| Compound | Symmetry | Case | Functional | Remark | Result |
|---|---|---|---|---|---|
| LaNiGa | P6<sub>3</sub>/mmc, no. 194 | - | HSE | doubtful: it includes the strain energy of another functional's geometry | enthalpy of formation -0.53 eV per atom |
| Cs<sub>2</sub>RbFeF<sub>6</sub> | Fm-3m, no. 225 | (110) surface, 6.5 Å thick | HISS | - | largest on-site spin moment 4.285 μ_B |
| YbNiC2 | Amm2 | (010) surface, 4.5 Å film | GGA-PBEsol | - | net magnetization 0.00 Bohr magnetons per atom |
| CaMgCu | P-62m, no. 189 | (10-10) surface, 13.0 Å thick | HSE | doubtful: it includes the strain energy of another functional's geometry | E<sub>surf</sub> 0.79 J m-2 |
| MgIn<sub>4</sub>Ga<sub>4</sub> | I4/mmm, no. 139 | neutral helium interstitial, 27 atoms/cell | r²SCAN | - | largest displacement of a host atom 0.287 Å |
| Li2Tl | Cmcm | Cd substituting for Tl, 1 in 12 | r²SCAN | - | substitution energy E<sub>sub</sub> 0.18 eV |
| chromium diarsenide (CrAs<sub>2</sub>) | C2/m, no. 12 | (100) surface, 7.6 Å thick | GGA-PBEsol | - | DOS near E<sub>F</sub> (about ±0.2 eV) 0.511 states/eV per atom; near-E<sub>F</sub> spin polarization 0.08 %; largest on-site spin moment 1.311 μ_B |
| CoCu2Al2 | I4mm | - | r²SCAN | - | lattice parameter a 2.958 Å; length of lattice vector c 13.96 Å |